alpha-Al2O3 [R-3c], C on O's site next to La on Al's site, charge +1, spin 1/2, about C1 symmetry, nucleus: Al with 5 O at 1.83 to 1.98 Å and 1 C at 2.26 Å, 2.26 Å from the atom with the most spin by PBEsol on HSE06 geometries (remark: this charge is never the stable one; the isotropic part lacks core polarization) → isotropic ²⁷Al hyperfine coupling a 76.5 MHz, axial ²⁷Al hyperfine coupling b (A∥ = a + 2b) 7.81 MHz
GaN (gallium nitride), sulfur–manganese defect pair (S_N–Mn_Ga), total magnetization (μB): 4 for q = +1, 5 for q = 0, metastable minimum for q = +1 by HSE06 (remark: the carrier changes its orbital on the way; from an extrapolated curve; such barriers missed their lab check, and real ones can be far lower) → classical capture barrier from the configuration-coordinate curves (hole capture at charge 0) 0.10 eV
amorphous In-Ga-Zn oxide (In:Ga:Zn = 5:1:6), In atom (bonded to 5 O; 3.58 Å from the defect) at interstitial H (charge -1; as a hydroxyl; nearest metals Zn at 2.5 Å, Zn at 2.6 Å, Ga at 2.6 Å, Zn at 2.7 Å and Zn at 3.0 Å) by r²SCAN (remark: not checked against measurements; a learned potential made the glass; it may ionize in a larger cell; metals trap two of the electrons, and in HSE06 such forms are almost never as stable as charge +1; includes a lasting rearrangement of the glass; without the cell's charged background, about 0.2 eV higher per unit of positive charge; with the core hole its sign may differ) → initial-state In 1s binding-energy shift (relative to its element's mean in the defect-free film) -0.59 eV, initial-state In 1s binding-energy shift (relative to the same atom without the defect) -0.08 eV
GaSb (gallium antimonide), hydrogen–vacancy defect pair (H_i–V_Ga), defect charge of -2 by r²SCAN → Bader charge of Sb (one atom 2.3 Å from the defect's centre) 0.06 e, Bader charge of Sb (mean over 3 atoms 2.6 Å from the defect's centre) -0.21 e, Bader charge of Ga (mean over 3 atoms 3.9 Å from the defect's centre) 0.30 e, Bader charge of Ga (mean over 6 atoms 4.3 Å from the defect's centre) 0.28 e, Bader charge of Ga (mean over 3 atoms 4.7 Å from the defect's centre) 0.29 e
near-interface N_O in an a-HfO2/a-In3GaZn2O8 stack, distance to interface 1 = 0.5 Å, in a-In3GaZn2O8, nearest neighbors 1 × Ga, 1 × Hf, 1 × Zn by HISS (remark: one site in one model; includes a wider rearrangement of the stack; not converged with the cell's size; its depth differs with its charge; the same calculation in HSE06 missed its lab check) → effective correlation energy U (charge +4) -0.54 eV, effective correlation energy U (charge +3) 0.05 eV
amorphous In-Zn-O with In:Zn = 1:1, In atom (bonded to 5 O at 2.08 to 2.20 Å), defect-free quenched configuration #7 by r²SCAN (remark: such values missed their lab check, which had only other elements; a learned potential made the glass) → quadrupole coupling C_Q of ¹¹⁵In 289 MHz, field-gradient asymmetry η 0.81
bare MgO(100), ordered monolayer of the thiol C18H38S (R-SH → RS* + H*, R = octadecyl, H* on a surface anion), 3.79 molecules per nm², 1 per cell by r2SCAN+rVV10 on rev-vdW-DF2 geometries (remark: not checked against measurements; protons moved, so the layer isn't quite the equation's product) → reaction energy per molecule (from the uncoated surface and the gas, negative if favourable) -2.01 eV
CHCNH* → CCNH* + H* on Pt(111) by RPBE//rev-vdW-DF2 (remark: not checked against measurements) → reaction energy (each species adsorbed separately) 0.20 eV
bixbyite indium oxide, nitrogen interstitial (N_i), charge +2, spin 1/2, about C1 symmetry, nucleus: O with 1 N at 1.34 Å and 2 In at 2.21 to 2.27 Å, 1.34 Å from the atom with the most spin by PBEsol on HSE06 geometries → isotropic ¹⁷O hyperfine coupling a -6.07 MHz, axial ¹⁷O hyperfine coupling b (A∥ = a + 2b) -25.4 MHz, quadrupole coupling eQVzz/h of ¹⁷O -9.97 MHz, net spin on the atom (in its Voronoi cell) 0.146 electrons
cleavage of adsorbed Si3H8 to adsorbed SiH3SiH2SiH2 plus adsorbed H on Ru/Si-terminated CsCl-type RuSi(110) precovered to 6.2 CO per nm², slab cell with a surface area of 0.97 nm² by harmonic transition-state theory on rev-vdW-DF2 (remark: this method missed its lab check on clean surfaces' barriers; it may split as it lands) → log10 of the forward rate constant in s⁻¹ (200 °C) 6.6, log10 of the forward rate constant in s⁻¹ (300 °C) 7.7, log10 of the forward rate constant in s⁻¹ (400 °C) 8.5
VSi2 (vanadium disilicide) [P6_222], fluorine trapped by the vanadium vacancy, vacancy creation plus F insertion beside 3 Si, HF dissociating to supply F and give off H2, removed V at the pure element's chemical potential by RPBE on rescaled r2SCAN geometries (remark: not checked against measurements) → solution energy (without zero-point energy) 4.85 eV, solution energy (with zero-point energy from r2SCAN) 4.80 eV
α-quartz GeO2 [P3121], Al on Ge's site next to P on Ge's site, in its lowest form at each charge by HSE06 (remark: the supercell may bias an open shell's anisotropy; not checked against measurements) → lowest principal value of the elastic dipole (positive if it expands the crystal) (charge +1, Fermi level at the valence band top) -3.3 eV, middle principal value of the elastic dipole (positive if it expands the crystal) (charge +1, Fermi level at the valence band top) -2.5 eV, highest principal value of the elastic dipole (positive if it expands the crystal) (charge +1, Fermi level at the valence band top) 0.6 eV
HfO2 (hafnium oxide) [Pca2_1], silicon–carbon defect pair (Si_Hf–C_O), charge -1, spin 1/2, on the O site with 4 Hf at a mean 2.18 Å, about C1 symmetry, nucleus: O with 4 Hf at 2.11 to 2.29 Å, 2.75 Å from the atom with the most spin by DD-PBE0 on HSE06 geometries (remark: this charge is never the stable one; the electron may be partly the host's own) → isotropic ¹⁷O hyperfine coupling a -12.8 MHz, axial ¹⁷O hyperfine coupling b (A∥ = a + 2b) -4.64 MHz, net spin on the atom (in its Voronoi cell) 0.034 electrons
loss of one H atom from adsorbed HCN to the surface, forming CN* and H*, on Al-terminated NiAl(100) by optB88-vdW//rev-vdW-DF2 (remark: the same calculation in rev-vdW-DF2 missed its lab check) → activation barrier from the adsorbed reactant 1.26 eV, energy of the transition state relative to the gas-phase reactant -1.26 eV
CaF2 [Fm-3m], Se on F's site by DD-RSH-CAM (remark: an unsure finite-size correction; the carriers may be the host's own; a charge may not be stable; the host's gap may be too wide; this method missed its lab check) → transition level above valence band (+5/+3) 4.21 eV, transition level below conduction band (+5/+3) 9.13 eV
4H-silicon carbide [P6_3mc], hydrogen–silicon defect pair (H_i–Si_C), k-type C site, M = 1 μB (q = 0), M = 0 μB (q = -1), metastable structure at q = 0 by r2SCAN + one-dimensional multiphonon theory with HSE06 coupling (remark: one charge is never the lowest (negative U); other routes probably dominate; such values missed their lab check badly, and real capture can be far faster) → direct multiphonon capture cross-section at 300 K (electron capture at charge 0) 6.6e-22 cm², direct multiphonon capture cross-section at 300 K (hole capture at charge -1) 1.9e-18 cm²
clean rutile SnO2 (110) surface, ordered monolayer of the phosphonic acid C12H11O3P (R-PO(OH)2 → RPO3H* + H*, R = biphenyl-4-yl, H* on a surface anion), grafting density 2.33 molecules/nm², 1 per simulation cell by rev-vdW-DF2 (remark: not checked against measurements; sensitive to the slab's thickness; protons moved, so the layer isn't quite the equation's product) → reaction energy per molecule (from the uncoated surface and the gas, negative if favourable) -4.18 eV, reaction energy per area (from the uncoated surface and the gas, negative if favourable) -9.7 eV/nm²
amorphous Ga-Zn-O with Ga:Zn = 1:1, O atom (neighbours Ga at 1.83 Å (which has 4 O), Ga at 1.85 Å (3 O), Zn at 1.99 Å (4 O); 3.44 Å from the defect) at an O vacancy holding one H (charge -1; as H on metal; the missing O was bonded to 2 Ga and 1 Zn; nearest metals Ga at 1.4 Å, Ga at 2.0 Å, Zn at 2.0 Å, Ga at 3.3 Å and Ga at 3.5 Å) by r2SCAN ΔSCF (remark: not checked against measurements; a learned potential made the glass; metals trap two of the electrons; includes a lasting rearrangement of the glass; without the cell's charged background, about 0.2 eV higher per unit of positive charge) → core-level O 1s binding-energy shift (relative to its element's mean in the defect-free film) -0.18 eV
diamond (carbon), oxygen–beryllium defect pair (O_C–Be_C), spin magnetic moments of 0 and 1 μB in charge states 0 and -1, respectively by HSE06 (remark: such energies were too low in their lab check) → vertical emission energy if radiative (electron capture at charge 0) 1.68 eV, vertical photoionization energy (electron release from charge -1) 3.75 eV, vertical emission energy if radiative (hole capture at charge -1) 1.55 eV, vertical photoionization energy (hole release from charge 0) 3.61 eV
reaction of Rh(CH2CHCH2)3 with HBr to form Rh(CH2CHCH2)2Br and CH3CHCH2 in the gas phase by PW6B95-D3(BJ)//ωB97X-D3(BJ) (remark: the same calculation in ωB97M-V missed its lab check on transition metals' reaction enthalpies) → reaction enthalpy at 298 K -70.6 kJ/mol
wurtzite Zn0.67Mg0.33O with In on 4.17% of the cation sites and compensating vacancies on 2.08% of the cation sites, stress-free, one quasi-random Zn29Mg16In2O48 cell by r2SCAN+rVV10 → effective coordination number of O 3.9, mean bond length of O 1.973 Å
breaking of the silicon-silicon bond in SiF3-SiH3 (a molecular model of silicon) by the NH2O⁻ ion in water, associative pathway, 3 additional explicit waters, etchant concentration 1 mol/L by ωB97M-V/SMD//B3LYP-D4 (remark: this method missed its lab check; no saddle was found, so a constrained structure stands in for it) → Gibbs energy of the first transition state relative to the separated reactants (Si-N forms, 25 °C) 38.3 kJ/mol
additional H atom in a-W2C, one structural model, energetically preferred site, distances to W: 1.88, 1.93, 2.00 Å by r²SCAN (remark: a learned potential made the glass) → vibrational frequency of H in the fixed host (lowest of three modes) 879 cm⁻¹, vibrational frequency of H in the fixed host (middle of three modes) 1178 cm⁻¹, vibrational frequency of H in the fixed host (highest of three modes) 1338 cm⁻¹
the reaction SiH2I2* → SiH2I* + I* on Co/Si-terminated CoSi(100) precovered with 20.5 Co per nm², 1.17 nm² cell by RPBE//rev-vdW-DF2 (remark: further bonds break past the saddle) → energy of the transition state relative to the gas-phase reactant 0.08 eV